Sc2AlInS6 (Cm) / r2SCAN+D3(BJ) / effective mass of electrons: 0.56 m0
15R-SiC / BLYP / effective mass of electrons: 0.37 m0; vs experiment: electron mass = 1 m_e (15R)
Ba<sub>2</sub>TlNbO<sub>6</sub> (I4/m) / r2SCAN / effective mass of electrons: 0.33 m0
Ca6MoWO12 (R-3), +2% uniaxial strain along [11-20] / r2SCAN (remark: doubtful) / effective mass of electrons: 4.68 m0
C<sub>6</sub>Cl<sub>2</sub>P<sub>2</sub>S<sub>4</sub> (P2<sub>1</sub>/c) / r2SCAN+D3(BJ) (remark: doubtful: the gap is so narrow that the bands may be inverted) / effective mass of electrons: 1.47 m0
NaScTe<sub>2</sub> (P6<sub>3</sub>/mmc) / HSE06 / effective mass of electrons: 0.57 m0
ScIn<sub>3</sub>C<sub>3</sub> (P6<sub>3</sub>/mmc), cell parameters taken from ScGa<sub>3</sub>C<sub>3</sub> / r2SCAN+rVV10 / effective mass of electrons: 0.62 m0
TiPt<sub>2</sub>S<sub>6</sub> (R-3) / r2SCAN+D3(BJ) / effective mass of electrons: 1.44 m0
RbKCu<sub>2</sub>C<sub>4</sub> (P-4m2), 6 GPa / PBEsol / effective mass of electrons: 0.24 m0
Lu2Si2O7 (C2/m) / PBEsol / effective mass of electrons: 0.46 m0
Al<sub>5</sub>GaP<sub>5</sub>As (Pmm2), sheared by +6.75% between the [001] and [010] axes / HSE12s / effective mass of electrons: 0.32 m0
Mg<sub>3</sub>Al<sub>2</sub>O<sub>6</sub> (R3m) / r2SCAN / effective mass of electrons: 0.37 m0